DFT results

Calculations on trigonal In3Pd2 (space group P-3m1) with r2SCAN, for the best-conducting or the mean polarisation (remark: above a zero of ε1 at 1.37 eV that is too damped to count) yield an energy of the lowest plasmon for the best-conducting or the mean polarisation of 12.06 eV. Calculations on Ti3Re2Cd (space group P4/mmm) with r2SCAN, for the best-conducting or the mean polarisation (remark: above a zero of ε1 at 1.01 eV that is too damped to count) yield an energy of the lowest plasmon for the best-conducting or the mean polarisation of 14.26 eV. Calculations on Ta4FeGa (space group P4/mcc) with r2SCAN, for the best-conducting or the mean polarisation (remark: above a zero of ε1 at 0.40 eV that is too damped to count) yield an energy of the lowest plasmon for the best-conducting or the mean polarisation of 20.28 eV. Calculations on Fe3Al (space group Fm-3m) with r2SCAN, for the best-conducting or the mean polarisation (remark: above a zero of ε1 at 1.59 eV that is too damped to count) yield an energy of the lowest plasmon for the best-conducting or the mean polarisation of 17.01 eV. With r2SCAN, for the best-conducting or the mean polarisation, we obtain for trigonal Cu2NaTe2 (space group P-3m1) (wavelength: 633, thickness: 10) an energy of the lowest plasmon for the best-conducting or the mean polarisation of 2.16 eV. With r2SCAN+rVV10, for the best-conducting or the mean polarisation, we obtain for hexagonal GePdSc (space group P-62m) (remark: above a zero of ε1 at 1.59 eV that is too damped to count) an energy of the lowest plasmon for the best-conducting or the mean polarisation of 16.10 eV. Calculations on orthorhombic NTi2Zn (space group Cmcm) with r2SCAN, for the best-conducting or the mean polarisation (remark: above a zero of ε1 at 1.34 eV that is too damped to count) yield an energy of the lowest plasmon for the best-conducting or the mean polarisation of 15.73 eV. With r2SCAN, for the best-conducting or the mean polarisation, we obtain for orthorhombic TiW3 (space group Immm) (remark: above a zero of ε1 at 2.59 eV that is too damped to count) an energy of the lowest plasmon for the best-conducting or the mean polarisation of 15.50 eV. With r2SCAN, for the best-conducting or the mean polarisation, we obtain for Sc4TiN5 (space group I4/m) an energy of the lowest plasmon for the best-conducting or the mean polarisation of 1.46 eV. With r2SCAN, for the best-conducting or the mean polarisation, we obtain for hexagonal CaLiPb (space group P-6m2) (wavelength: 633, thickness: 10) (remark: above a zero of ε1 at 0.77 eV that is too damped to count) an energy of the lowest plasmon for the best-conducting or the mean polarisation of 11.31 eV. With r2SCAN, for the best-conducting or the mean polarisation, we obtain for Y5Si3 (space group P63/mcm) (remark: above a zero of ε1 at 0.47 eV that is too damped to count) an energy of the lowest plasmon for the best-conducting or the mean polarisation of 14.18 eV. Calculations on monoclinic C5Hf6N (space group C2/m) with r2SCAN, for the best-conducting or the mean polarisation (remark: above a zero of ε1 at 1.03 eV that is too damped to count) yield an energy of the lowest plasmon for the best-conducting or the mean polarisation of 16.77 eV. Calculations on monoclinic Nb4Zr (space group C2/m) with r2SCAN, for the best-conducting or the mean polarisation (remark: above a zero of ε1 at 3.96 eV that is too damped to count) yield an energy of the lowest plasmon for the best-conducting or the mean polarisation of 10.28 eV. With r2SCAN+rVV10, for the best-conducting or the mean polarisation, we obtain for HfGe2 (space group Cmcm) (remark: above a zero of ε1 at 0.93 eV that is too damped to count) an energy of the lowest plasmon for the best-conducting or the mean polarisation of 18.50 eV. Calculations on orthorhombic AsTeTi (space group Immm) with r2SCAN, for the best-conducting or the mean polarisation (remark: above a zero of ε1 at 0.21 eV that is too damped to count) yield an energy of the lowest plasmon for the best-conducting or the mean polarisation of 19.31 eV. Calculations on monoclinic Hf4OZn2 (space group C2/m) with r2SCAN, for the best-conducting or the mean polarisation (remark: above a zero of ε1 at 1.37 eV that is too damped to count) yield an energy of the lowest plasmon for the best-conducting or the mean polarisation of 16.65 eV. Calculations on orthorhombic Hf3NSn (space group Cmcm) with r2SCAN, for the best-conducting or the mean polarisation (remark: above a zero of ε1 at 1.47 eV that is too damped to count) yield an energy of the lowest plasmon for the best-conducting or the mean polarisation of 17.33 eV. With r2SCAN, for the best-conducting or the mean polarisation, we obtain for tetragonal SiZr3 (space group P4_2/n) (remark: above a zero of ε1 at 2.76 eV that is too damped to count) an energy of the lowest plasmon for the best-conducting or the mean polarisation of 17.16 eV. With r2SCAN, for the best-conducting or the mean polarisation, we obtain for La4Zn2O (space group I4/mmm) (remark: above a zero of ε1 at 0.39 eV that is too damped to count) an energy of the lowest plasmon for the best-conducting or the mean polarisation of 11.70 eV. With r2SCAN, for the best-conducting or the mean polarisation, we obtain for tetragonal GeScTb (space group I4/mmm) (remark: above a zero of ε1 at 0.69 eV that is too damped to count) an energy of the lowest plasmon for the best-conducting or the mean polarisation of 14.70 eV. Calculations on monoclinic InSe6Ti3 (space group Cm) with r2SCAN+rVV10, for the best-conducting or the mean polarisation (remark: above a zero of ε1 at 0.55 eV that is too damped to count) yield an energy of the lowest plasmon for the best-conducting or the mean polarisation of 18.24 eV. Calculations on rhombohedral MgO6Sb3 (space group R-3) with r2SCAN+rVV10, for the best-conducting or the mean polarisation yield an energy of the lowest plasmon for the best-conducting or the mean polarisation of 1.00 eV. Calculations on monoclinic Bi5O2S5 (space group C2/m) with r2SCAN, for the best-conducting or the mean polarisation (remark: above a zero of ε1 at 0.43 eV that is too damped to count) yield an energy of the lowest plasmon for the best-conducting or the mean polarisation of 17.94 eV. With r2SCAN, for the best-conducting or the mean polarisation, we obtain for Mn3B (space group Cmcm) (remark: above a zero of ε1 at 0.22 eV that is too damped to count) an energy of the lowest plasmon for the best-conducting or the mean polarisation of 14.72 eV.